compound, space group, case, functional, remark, result, experimental value
ordered NbS₀.₇₅Se₁.₂₅, "Cm, no. 8", -, PBE+D3(BJ), doubtful, density of states within about 0.4 eV of the Fermi energy 0.666 states/eV per atom, -
MnFe₂Pt₂Ni₇, "Pmm2, no. 25", -, DFT (PBEsol), -, density of states within about 0.4 eV of the Fermi energy 0.844 states/eV per atom; degree of spin polarisation around E_F -38.46 %; largest atomic spin magnetic moment 3.488 μ_B, -
In₂Al₄NSb₅, "P3m1, no. 156", -, DFT-LDA, -, density of states within about 0.4 eV of the Fermi energy 0.138 states/eV per atom, -
CoNi7Ge4Si4, Pm, -2% biaxial strain in the (010) plane, DFT (PBEsol), -, "density of states within about 0.4 eV of the Fermi energy 0.299 states/eV per atom; E(ε) − E(0) 5.050 meV atom⁻¹; average in-plane normal stress (+ tensile, − compressive) -3.252 GPa", -
Re4Se5S3, Cm, -, rev-vdW-DF2, -, density of states within about 0.4 eV of the Fermi energy 0.454 states/eV per atom, -
La3In4Ge, I4/mcm, "+1.5% biaxial strain in the (110) plane, other dimensions held", PBE+D3(BJ), -, density of states within about 0.4 eV of the Fermi energy 0.589 states/eV per atom, -
Mn₂AsCl, "P4mm, no. 99", -, DFT-LDA, doubtful, density of states within about 0.4 eV of the Fermi energy 0.445 states/eV per atom, -
Nb₄C₃N, "Pmm2, no. 25", -, LAK, -, density of states within about 0.4 eV of the Fermi energy 0.611 states/eV per atom, -
Ti2WMoTe8, P-6m2, +1.6% uniaxial strain along [1-100], rev-vdW-DF2, -, "density of states within about 0.4 eV of the Fermi energy 0.412 states/eV per atom; E(ε) − E(0) 1.645 meV atom⁻¹; uniaxial stress (+ tensile, − compressive) 1.359 GPa", -
AuPdSn₂, "P-31m, no. 162", -, DFT (PBEsol), doubtful, density of states within about 0.4 eV of the Fermi energy 0.364 states/eV per atom, -
Ti₆AlN₇, "C2/m, no. 12", -, optB88-vdW, -, density of states within about 0.4 eV of the Fermi energy 0.367 states/eV per atom, -
Sn₂SiGeSe₈, "Pmmm, no. 47", -, DFT (PBEsol), -, density of states within about 0.4 eV of the Fermi energy 0.422 states/eV per atom, -
β-Sn, I41/amd, -, DFT (PBE), -, density of states within about 0.4 eV of the Fermi energy 0.507 states/eV per atom, -
Ti₃Mo₃Co₇, "R3m, no. 160", -0.75% biaxial strain in the (11-20) plane, r2SCAN meta-GGA, -, "density of states within about 0.4 eV of the Fermi energy 1.263 states/eV per atom; E(ε) − E(0) 1.966 meV atom⁻¹; average in-plane normal stress (+ tensile, − compressive) -3.463 GPa", -
CoNi₇Si₃Ge, "Pm, no. 6", -1.2% uniaxial strain along [001], DFT (PBEsol), -, "density of states within about 0.4 eV of the Fermi energy 0.437 states/eV per atom; E(ε) − E(0) 1.194 meV atom⁻¹; uniaxial stress (+ tensile, − compressive) -2.997 GPa", -
ordered TiSi₀.₅Ge₁.₅, "C222, no. 21", -, DFT (PBE), -, density of states within about 0.4 eV of the Fermi energy 0.377 states/eV per atom; relative energy vs. C2 ordering -2.881 meV atom⁻¹, -
Zr₂TiMoSi₈, "P2, no. 3", +1% uniaxial strain along [100], DFT (PBE), -, "density of states within about 0.4 eV of the Fermi energy 0.337 states/eV per atom; E(ε) − E(0) 0.967 meV atom⁻¹; uniaxial stress (+ tensile, − compressive) 2.106 GPa", -
Mg₄Sn₃SiAs₈, "P3m1, no. 156", -, MS2, -, density of states within about 0.4 eV of the Fermi energy 0.108 states/eV per atom, -
Hf₂ZrTi₃N₆, "Cm, no. 8", "+2% biaxial strain in the (001) plane, other dimensions held", DFT (PBEsol), -, "density of states within about 0.4 eV of the Fermi energy 0.378 states/eV per atom; E(ε) − E(0) 15.79 meV atom⁻¹; average in-plane normal stress (+ tensile, − compressive) 11.72 GPa", -
FeNiO2, C2/m, -1.5% uniaxial strain along [010], DFT (PBEsol), doubtful, density of states within about 0.4 eV of the Fermi energy 0.711 states/eV per atom, -
TaWAl₁₀, "P312, no. 149", -2.4% uniaxial strain along [11-20], r2SCAN meta-GGA, doubtful, density of states within about 0.4 eV of the Fermi energy 0.263 states/eV per atom, -
Na₂SnCPO₇, "P2₁/m, no. 11", on the lattice of Na2SnCAsO7, DFT-LDA, -, density of states within about 0.4 eV of the Fermi energy 0.170 states/eV per atom, -
SnSi5C2Ge4, Cm, -, rSCAN, -, density of states within about 0.4 eV of the Fermi energy 0.045 states/eV per atom, -
TaNbSi₂C₄, "P3m1, no. 156", P3m1 order with 40% unlike pairs, r2SCAN meta-GGA, -, density of states within about 0.4 eV of the Fermi energy 0.342 states/eV per atom, -
TaSiC₂, "P3m1, no. 156", +1% biaxial strain in the (0001) plane, DFT (PBE), doubtful, density of states within about 0.4 eV of the Fermi energy 0.190 states/eV per atom, -
CsCl-type MgY, -, started as Pmma, DFT (PBEsol), -, density of states within about 0.4 eV of the Fermi energy 1.046 states/eV per atom; Hill shear modulus 22.38 GPa; polycrystalline Young's modulus (Hill) 57.25 GPa; elastic stiffness constant C11 55.09 GPa; elastic stiffness constant C12 37.02 GPa; elastic stiffness constant C44 40.21 GPa, "shear modulus 26.8 GPa (Voigt average from measured stiffnesses), C11 53.3 GPa, C12 36.4 GPa, C44 39 GPa"
WGeSi, "Amm2, no. 38", "+2% uniaxial strain along [010], other dimensions held", AM05, doubtful, density of states within about 0.4 eV of the Fermi energy 0.181 states/eV per atom, -
Hf₂ZrNbO₈, "Pmm2, no. 25", +0.8% biaxial strain in the (001) plane, DFT (PBEsol), doubtful, density of states within about 0.4 eV of the Fermi energy 0.304 states/eV per atom, -
NbMo₃S₈, "Pmm2, no. 25", "+4.5% uniaxial strain along [001], other dimensions held", DFT-LDA, -, density of states within about 0.4 eV of the Fermi energy 0.231 states/eV per atom, -
WTi2VO8, C222, -, DFT (PBEsol), -, density of states within about 0.4 eV of the Fermi energy 0.482 states/eV per atom; degree of spin polarisation around E_F 40.26 %; largest atomic spin magnetic moment 1.652 μ_B, -
HfNbSi₂O₈, "P2, no. 3", -, LAK, doubtful, density of states within about 0.4 eV of the Fermi energy 0.308 states/eV per atom, -
ZrTa₃Si₈, "Cm, no. 8", -, DFT (PBEsol), -, density of states within about 0.4 eV of the Fermi energy 0.424 states/eV per atom, -